Compound & Space group & Theory & Remark & Result \\
\hline
tetragonal Hf$_{2}$PdTe$_{2}$ & I4/mmm & r²SCAN+rVV10 & the magnetic order is undecided & net spin moment 0.00 μB per atom \\
monoclinic Sr$_{3}$PoO$_{6}$ & P2$_{1}$/c & r²SCAN & - & ΔH$_{f}$ -2.33 eV atom⁻¹ \\